Computed values

With r2SCAN+rVV10, we obtain for the ligand transfer F* + Ga(NMe2)3 → NMe2* + GaF(NMe2)2, which hands NMe2 to the added Al atom (originally bonded to 5 F) on α-AlF3(01-12) with one added AlF3 unit (1.92 nm² cell) (remark: not checked against measurements; the product has a lower form) a reaction energy (from the separated reactants to the separated products) of 0.75 eV and a desorption energy of the gaseous product of 3.03 eV.